DFT results

Σ57 (558)[1-10] symmetric tilt boundary of a bcc molybdenum bicrystal by RPBE (remark: not checked against measurements) => work of separation 4.07 J/m²